Calculated properties

non-crystalline Ga-Zn oxide of metal composition Ga:Zn = 1:2, Ga atom (bonded to 4 O; 2.75 Å from the defect) at an O vacancy with one H 3.9 Å away (charge -1; as H on metal; the missing O was bonded to 4 Zn; the metals nearest to the vacant site are Zn at 1.6 Å, Zn at 1.8 Å, Zn at 1.9 Å, Zn at 2.1 Å and Zn at 2.9 Å); r2SCAN (remark: not checked against measurements; a learned potential made the glass; it may ionize in a larger cell; metals trap two of the electrons, and in HSE06 such forms are almost never as stable as charge +1; without the cell's charged background, about 0.2 eV higher per unit of positive charge; with the core hole its sign may differ); Ga 1s binding energy shift in the initial-state approximation, relative to the Ga mean in the pristine film -0.34 eV; initial-state ΔBE(Ga 1s) vs. the same atom without the defect -0.09 eV
non-crystalline Ga-Zn oxide of metal composition Ga:Zn = 5:1, Ga atom (bonded to 4 O; 2.93 Å from the defect) at an O vacancy holding one H (charge -1; as H on metal; the missing O was bonded to 3 Ga; nearest metals Ga at 1.9 Å, Ga at 2.0 Å, Ga at 2.5 Å, Ga at 2.9 Å and Zn at 3.0 Å); r2SCAN (remark: not checked against measurements; a learned potential made the glass; metals trap two of the electrons; includes a lasting rearrangement of the glass; without the cell's charged background, about 0.2 eV higher per unit of positive charge; with the core hole its sign may differ); Ga 1s binding energy shift in the initial-state approximation, relative to the Ga mean in the pristine film 0.04 eV; initial-state ΔBE(Ga 1s) vs. the same atom without the defect -0.12 eV
a-In–Ga–Zn–O with cation ratio In:Ga:Zn = 1:4:1, Ga atom (with a share of the trapped electrons; neighbours O at 1.96, 2.01 and 2.03 Å; nearest metal Ga at 3.11 Å; 1.55 Å from the defect) at an O vacancy (charge 0; the missing O was bonded to 1 In and 3 Ga; nearest metals Ga at 1.5 Å, Ga at 2.0 Å, Ga at 2.4 Å, In at 2.5 Å and Ga at 3.2 Å); r2SCAN (remark: not checked against measurements; a learned potential made the glass; with the core hole its sign may differ); Ga 1s binding energy shift in the initial-state approximation, relative to the Ga mean in the pristine film -0.17 eV; initial-state ΔBE(Ga 1s) vs. the same atom without the defect -0.54 eV
non-crystalline Ga-Zn oxide of metal composition Ga:Zn = 1:1, Ga atom (bonded to 4 O; to 5 O without the defect; 2.29 Å from the defect) at an O vacancy holding one H (charge -1; as H on metal; the missing O was bonded to 2 Ga and 2 Zn; nearest metals Ga at 1.7 Å, Zn at 2.1 Å, Ga at 2.3 Å, Zn at 2.4 Å and Zn at 2.8 Å); r2SCAN (remark: not checked against measurements; a learned potential made the glass; it may ionize in a larger cell; metals trap two of the electrons; without the cell's charged background, about 0.2 eV higher per unit of positive charge; with the core hole its sign may differ); Ga 1s binding energy shift in the initial-state approximation, relative to the Ga mean in the pristine film -0.29 eV; initial-state ΔBE(Ga 1s) vs. the same atom without the defect 0.05 eV
non-crystalline Ga-Zn oxide of metal composition Ga:Zn = 1:5, Ga atom (bonded to 5 O; 3.97 Å from the defect) at interstitial H (charge +1; as a hydroxyl; nearest metals Zn at 2.4 Å, Ga at 2.5 Å, Zn at 2.6 Å, Zn at 2.6 Å and Zn at 2.8 Å); r2SCAN (remark: not checked against measurements; a learned potential made the glass; includes a lasting rearrangement of the glass; without the cell's charged background, about 0.2 eV higher per unit of positive charge; with the core hole its sign may differ); Ga 1s binding energy shift in the initial-state approximation, relative to the Ga mean in the pristine film -0.16 eV; initial-state ΔBE(Ga 1s) vs. the same atom without the defect -0.11 eV
non-crystalline In-Ga oxide of metal composition In:Ga = 1:2, Ga atom (neighbours O at 1.80, 1.92 and 1.92 Å; H at 1.55 Å; nearest metal Ga at 2.85 Å; 1.55 Å from the defect) at an O vacancy holding one H (charge -1; as H on metal; the missing O was bonded to 2 In and 1 Ga; nearest metals In at 1.9 Å, In at 1.9 Å, Ga at 1.9 Å, In at 3.3 Å and Ga at 3.5 Å); r2SCAN (remark: not checked against measurements; a learned potential made the glass; metals trap two of the electrons, and in HSE06 such forms are almost never as stable as charge +1; without the cell's charged background, about 0.2 eV higher per unit of positive charge; with the core hole its sign may differ); Ga 1s binding energy shift in the initial-state approximation, relative to the Ga mean in the pristine film 0.23 eV; initial-state ΔBE(Ga 1s) vs. the same atom without the defect 0.04 eV
amorphous In-Ga-Zn oxide (In:Ga:Zn = 1:3:6), Ga atom (neighbours O at 1.83, 1.85 and 1.92 Å; H at 1.58 Å; nearest metal Ga at 2.94 Å; 1.58 Å from the defect) at an O vacancy holding one H (charge -1; as H on metal; the missing O was bonded to 1 Ga and 3 Zn; nearest metals Ga at 1.8 Å, Zn at 2.0 Å, Zn at 2.0 Å, Zn at 2.6 Å and In at 3.3 Å); r2SCAN (remark: not checked against measurements; a learned potential made the glass; it may ionize in a larger cell; metals trap two of the electrons, and in HSE06 such forms are almost never as stable as charge +1; without the cell's charged background, about 0.2 eV higher per unit of positive charge; with the core hole its sign may differ); Ga 1s binding energy shift in the initial-state approximation, relative to the Ga mean in the pristine film 0.24 eV; initial-state ΔBE(Ga 1s) vs. the same atom without the defect 0.45 eV
a-In–Ga–Zn–O with cation ratio In:Ga:Zn = 1:2:1, Ga atom (bonded to 4 O; 3.63 Å from the defect) at an O vacancy (charge +2; the missing O was bonded to 2 In, 1 Ga and 1 Zn; nearest metals Ga at 2.1 Å, In at 2.3 Å, Zn at 2.6 Å, In at 3.1 Å and Zn at 3.3 Å); r2SCAN (remark: not checked against measurements; a learned potential made the glass; without the cell's charged background, about 0.2 eV higher per unit of positive charge; with the core hole its sign may differ); Ga 1s binding energy shift in the initial-state approximation, relative to the Ga mean in the pristine film 0.22 eV; initial-state ΔBE(Ga 1s) vs. the same atom without the defect -0.08 eV
non-crystalline In-Ga oxide of metal composition In:Ga = 1:5, Ga atom (bonded to 4 O; 2.61 Å from the defect) at an O vacancy holding one H (charge -1; as H on metal; the missing O was bonded to 1 In and 2 Ga; nearest metals Ga at 1.7 Å, In at 1.8 Å, Ga at 2.2 Å, Ga at 3.2 Å and Ga at 3.3 Å); r2SCAN (remark: not checked against measurements; a learned potential made the glass; metals trap two of the electrons, and in HSE06 such forms are almost never as stable as charge +1; without the cell's charged background, about 0.2 eV higher per unit of positive charge; with the core hole its sign may differ); Ga 1s binding energy shift in the initial-state approximation, relative to the Ga mean in the pristine film -0.20 eV; initial-state ΔBE(Ga 1s) vs. the same atom without the defect 0.02 eV
non-crystalline Ga-Zn oxide of metal composition Ga:Zn = 2:1, Ga atom (bonded to 4 O; to 5 O without the defect; 2.61 Å from the defect) at interstitial H (charge -1; as H on metal; nearest metals Ga at 1.5 Å, Ga at 2.6 Å, Ga at 2.8 Å, Ga at 3.1 Å and Zn at 3.1 Å); r2SCAN (remark: not checked against measurements; a learned potential made the glass; usually not the lowest form at this charge; includes a lasting rearrangement of the glass; without the cell's charged background, about 0.2 eV higher per unit of positive charge; with the core hole its sign may differ); Ga 1s binding energy shift in the initial-state approximation, relative to the Ga mean in the pristine film 0.00 eV; initial-state ΔBE(Ga 1s) vs. the same atom without the defect -0.04 eV
amorphous In-Ga-Zn oxide (In:Ga:Zn = 3:2:1), Ga atom (bonded to 4 O; 3.76 Å from the defect) at an O vacancy holding one H (charge -1; as H on metal; the missing O was bonded to 2 In and 2 Ga; nearest metals Ga at 1.6 Å, In at 2.1 Å, Ga at 2.2 Å, In at 2.8 Å and Zn at 3.4 Å); r2SCAN (remark: not checked against measurements; a learned potential made the glass; it may ionize in a larger cell; metals trap two of the electrons, and in HSE06 such forms are almost never as stable as charge +1; without the cell's charged background, about 0.2 eV higher per unit of positive charge; with the core hole its sign may differ); Ga 1s binding energy shift in the initial-state approximation, relative to the Ga mean in the pristine film -0.21 eV; initial-state ΔBE(Ga 1s) vs. the same atom without the defect -0.24 eV
a-In–Ga–Zn–O with cation ratio In:Ga:Zn = 2:3:1, Ga atom (bonded to 4 O; 2.34 Å from the defect) at interstitial H (charge +1; as a hydroxyl; nearest metals Ga at 2.3 Å, In at 2.6 Å, In at 2.7 Å, In at 2.9 Å and In at 2.9 Å); r2SCAN (remark: not checked against measurements; a learned potential made the glass; without the cell's charged background, about 0.2 eV higher per unit of positive charge; with the core hole its sign may differ); Ga 1s binding energy shift in the initial-state approximation, relative to the Ga mean in the pristine film -0.10 eV; initial-state ΔBE(Ga 1s) vs. the same atom without the defect 0.00 eV
non-crystalline In-Ga oxide of metal composition In:Ga = 2:1, Ga atom (neighbours O at 1.90, 1.91, 1.97 and 2.02 Å; H at 1.72 Å; nearest metal Ga at 3.11 Å; 1.72 Å from the defect) at an O vacancy with one H 4.4 Å away (charge +1; as H on metal; the missing O was bonded to 1 In and 2 Ga; the metals nearest to the vacant site are Ga at 2.1 Å, Ga at 2.5 Å, In at 2.7 Å, In at 3.1 Å and Ga at 3.2 Å); r2SCAN (remark: not checked against measurements; a learned potential made the glass; without the cell's charged background, about 0.2 eV higher per unit of positive charge; with the core hole its sign may differ); Ga 1s binding energy shift in the initial-state approximation, relative to the Ga mean in the pristine film 0.22 eV; initial-state ΔBE(Ga 1s) vs. the same atom without the defect 0.56 eV
amorphous Ga2O3, Ga atom (bonded to 6 O; to 5 O without the defect; 2.52 Å from the defect) at interstitial H (charge -1; as a hydroxyl; nearest metals Ga at 2.3 Å, Ga at 2.5 Å, Ga at 2.7 Å, Ga at 2.8 Å and Ga at 3.0 Å); r2SCAN (remark: not checked against measurements; a learned potential made the glass; metals trap two of the electrons; includes a lasting rearrangement of the glass; without the cell's charged background, about 0.2 eV higher per unit of positive charge; with the core hole its sign may differ); Ga 1s binding energy shift in the initial-state approximation, relative to the Ga mean in the pristine film -0.33 eV; initial-state ΔBE(Ga 1s) vs. the same atom without the defect -0.36 eV
amorphous In-Ga-Zn oxide (In:Ga:Zn = 4:1:1), Ga atom (bonded to 4 O; 3.19 Å from the defect) at interstitial H (charge -1; as H on metal; nearest metals In at 1.8 Å, Zn at 2.0 Å, In at 2.6 Å, Ga at 3.0 Å and Ga at 3.2 Å); r2SCAN (remark: not checked against measurements; a learned potential made the glass; usually not the lowest form at this charge; without the cell's charged background, about 0.2 eV higher per unit of positive charge; with the core hole its sign may differ); Ga 1s binding energy shift in the initial-state approximation, relative to the Ga mean in the pristine film -0.03 eV; initial-state ΔBE(Ga 1s) vs. the same atom without the defect 0.10 eV